Simulation summary

formula	case	theory	remark	result
Langmuir–Hinshelwood step cyclo[CCHCH(O)CHCHCH](a) + O(a) → cyclo[CCCH(O)CHCHCH](a) + OH(a) over Ir(211)	-	harmonic transition-state theory on RPBE//rev-vdW-DF2	-	lg(k_f/s⁻¹) at 200 °C, site-normalised, unit coverages -3.9; lg(k_f/s⁻¹) at 300 °C, site-normalised, unit coverages -0.9; lg(k_f/s⁻¹) at 400 °C, site-normalised, unit coverages 1.2; log10 of the reverse rate constant in s⁻¹ at 300 °C, per site at unit coverages 0.1
dissociation of adsorbed CH3CH2CH3 into adsorbed CH3CH2CH2 and H on the Co/Si-terminated CoSi(100) surface	-	harmonic transition-state theory on rev-vdW-DF2	this method missed its lab check on barriers	log10 of the forward rate coefficient in s⁻¹ at 200 °C 5.1; log10 of the forward rate coefficient in s⁻¹ at 300 °C 6.2; log10 of the forward rate coefficient in s⁻¹ at 400 °C 7.0; log10 of the reverse rate constant in s⁻¹ at 300 °C, per site at unit coverages 7.9; log10 of the reactive uptake coefficient per gas-surface collision at T = 300 °C -4.9
WO2(ads) → WO(ads) + O(ads) on Si-terminated tetragonal WSi2(112)	-	harmonic transition-state theory on optB88-vdW//rev-vdW-DF2	the same calculation in rev-vdW-DF2 missed its lab check on barriers; the surface itself rearranges	log10 of the forward rate coefficient in s⁻¹ at 200 °C -1.0; log10 of the forward rate coefficient in s⁻¹ at 300 °C 1.6; log10 of the forward rate coefficient in s⁻¹ at 400 °C 3.4; log10 of the reverse rate constant in s⁻¹ at 300 °C, per site at unit coverages 2.9
N2H4 + F → NH2NH + HF reaction with all species adsorbed on N/Ti-terminated TiN(100)	-	harmonic transition-state theory on optB88-vdW//rev-vdW-DF2	the same calculation in rev-vdW-DF2 missed its lab check on barriers; freeing the products takes more than this barrier; only an estimate, as no saddle converged; a reactant or product has no intact minimum	lg(k_f/s⁻¹) at 200 °C, site-normalised, unit coverages 0.9; lg(k_f/s⁻¹) at 300 °C, site-normalised, unit coverages 3.1; lg(k_f/s⁻¹) at 400 °C, site-normalised, unit coverages 4.6
reaction Ni(iPr-dad)* → Ni(CH3CH(CH3)NCHCNCH(CH3)CH3)* + H* on Si-terminated NiSi2(111)	iPr-dad: 1,4-diisopropyl-1,4-diazabutadiene	harmonic transition-state theory on RPBE//rev-vdW-DF2	-	log10 of the forward rate coefficient in s⁻¹ at 200 °C 7.8; log10 of the forward rate coefficient in s⁻¹ at 300 °C 8.9; log10 of the forward rate coefficient in s⁻¹ at 400 °C 9.6; log10 of the reverse rate constant in s⁻¹ at 300 °C, per site at unit coverages 7.7
reaction Sc(Me-amd)(Cp)* → Sc(Cp)* + Me-amd* on Al/Sc-terminated Al3Sc(111)	Me-amd: N,N'-dimethylacetamidinate	harmonic transition-state theory on r2SCAN+rVV10//rev-vdW-DF2	the same calculation in rev-vdW-DF2 missed its lab check on barriers; no saddle, and the path may rise further	log10 of the forward rate coefficient in s⁻¹ at 200 °C 5.2; log10 of the forward rate coefficient in s⁻¹ at 300 °C 6.4; log10 of the forward rate coefficient in s⁻¹ at 400 °C 7.2; log10 of the reverse rate constant in s⁻¹ at 300 °C, per site at unit coverages 11.7
the reaction Ru(PhEt)(chd)* → Ru(PhEt)* + chd* on Ru(0001) precovered with 5.0 H per nm²	1.59 nm² cell, PhEt: ethylbenzene, chd: 1,3-cyclohexadiene	harmonic transition-state theory on optB88-vdW//rev-vdW-DF2	the same calculation in rev-vdW-DF2 missed its lab check on clean surfaces' barriers; the search may have missed a lower arrangement of the layer; no saddle, and the path may rise further; may be too fast, as any rise to the separated fragments isn't counted	log10 of the forward rate coefficient in s⁻¹ at 200 °C -18.2; log10 of the forward rate coefficient in s⁻¹ at 300 °C -12.9; log10 of the forward rate coefficient in s⁻¹ at 400 °C -9.1; log10 γ (reaction probability per gas-phase collision with the surface, no blocking by the layer, 300 °C) -15.1
surface reaction SiCl2N(CH3)2_ads → N(CH3)2_ads + SiCl2_ads at the Ni/Si-terminated (111) surface of NiSi	-	harmonic transition-state theory on rev-vdW-DF2	this method missed its lab check on barriers	log10 of the forward rate coefficient in s⁻¹ at 200 °C 6.3; log10 of the forward rate coefficient in s⁻¹ at 300 °C 7.6; log10 of the forward rate coefficient in s⁻¹ at 400 °C 8.6; log10 of the reverse rate constant in s⁻¹ at 300 °C, per site at unit coverages 6.0
the reaction Al(C2H5)3Br* → Al(C2H5)3* + Br* on Al-terminated Al3Ta(110)	-	harmonic transition-state theory on RPBE//rev-vdW-DF2	the barrier may be too low, as DFT didn't follow the whole path	log10 of the forward rate coefficient in s⁻¹ at 200 °C 8.8; log10 of the forward rate coefficient in s⁻¹ at 300 °C 9.5; log10 of the forward rate coefficient in s⁻¹ at 400 °C 10.1; log10 of the reverse rate constant in s⁻¹ at 300 °C, per site at unit coverages 10.5
the reaction Hf(NH)I2* → HfNI2* + H* on Hf/N-terminated HfN(100)	-	harmonic transition-state theory on optB88-vdW//rev-vdW-DF2	the same calculation in rev-vdW-DF2 missed its lab check on barriers; the program warned about an electronic state; the barrier may be too low, as DFT didn't follow the whole path	log10 of the forward rate coefficient in s⁻¹ at 200 °C 3.6; log10 of the forward rate coefficient in s⁻¹ at 300 °C 5.2; log10 of the forward rate coefficient in s⁻¹ at 400 °C 6.3; log10 of the reverse rate constant in s⁻¹ at 300 °C, per site at unit coverages 3.8
CH2C(CH)CH2* decomposition to CH2C(C)CH2* + H* over Mo/N-terminated β-Mo2N(001)	-	harmonic transition-state theory on optB88-vdW//rev-vdW-DF2	the same calculation in rev-vdW-DF2 missed its lab check on barriers; the program warned about an electronic state	log10 of the forward rate coefficient in s⁻¹ at 200 °C 11.1; log10 of the forward rate coefficient in s⁻¹ at 300 °C 11.5; log10 of the forward rate coefficient in s⁻¹ at 400 °C 11.7; log10 of the reverse rate constant in s⁻¹ at 300 °C, per site at unit coverages 9.3
dissociation of adsorbed C2H5 into adsorbed C2H4 and H on the Al/Ir-terminated IrAl(110) surface	-	harmonic transition-state theory on optB88-vdW//rev-vdW-DF2	the same calculation in rev-vdW-DF2 missed its lab check on barriers	log10 of the forward rate coefficient in s⁻¹ at 200 °C 6.1; log10 of the forward rate coefficient in s⁻¹ at 300 °C 7.2; log10 of the forward rate coefficient in s⁻¹ at 400 °C 7.9; log10 of the reverse rate constant in s⁻¹ at 300 °C, per site at unit coverages 1.9
H atom transfer from adsorbed CH2OH to the Al-terminated Al3Ti(110) surface, leaving CHOH*	-	harmonic transition-state theory on r2SCAN+rVV10//rev-vdW-DF2	the same calculation in rev-vdW-DF2 missed its lab check on barriers	log10 of the forward rate coefficient in s⁻¹ at 200 °C 3.0; log10 of the forward rate coefficient in s⁻¹ at 300 °C 4.7; log10 of the forward rate coefficient in s⁻¹ at 400 °C 5.9; log10 of the reverse rate constant in s⁻¹ at 300 °C, per site at unit coverages 10.2
reaction ZrCl3* → ZrCl2* + Cl* on Si-terminated ZrSi2(021) (axes c < a < b)	-	harmonic transition-state theory on rev-vdW-DF2	this method missed its lab check on barriers	log10 of the forward rate coefficient in s⁻¹ at 200 °C 3.2; log10 of the forward rate coefficient in s⁻¹ at 300 °C 4.8; log10 of the forward rate coefficient in s⁻¹ at 400 °C 6.0; log10 of the reverse rate constant in s⁻¹ at 300 °C, per site at unit coverages 5.0
reaction Ti(N(CH3)2)4* → Ti(CH3NCH2)(N(CH3)2)3* + H* on Si-terminated TiSi(210) (axes b < c < a)	-	harmonic transition-state theory on RPBE//rev-vdW-DF2	the reactant is unbound in this method, so this means little	log10 of the forward rate coefficient in s⁻¹ at 200 °C 5.2; log10 of the forward rate coefficient in s⁻¹ at 300 °C 6.3; log10 of the forward rate coefficient in s⁻¹ at 400 °C 7.0
elementary step CH2C(O)CHC(C)O* + * → CH2C(O)CC(C)O* + H* on Mo(321)	-	harmonic transition-state theory on r2SCAN+rVV10//rev-vdW-DF2	the same calculation in rev-vdW-DF2 missed its lab check on barriers	log10 of the forward rate coefficient in s⁻¹ at 200 °C 3.1; log10 of the forward rate coefficient in s⁻¹ at 300 °C 4.9; log10 of the forward rate coefficient in s⁻¹ at 400 °C 6.1; log10 of the reverse rate constant in s⁻¹ at 300 °C, per site at unit coverages 2.7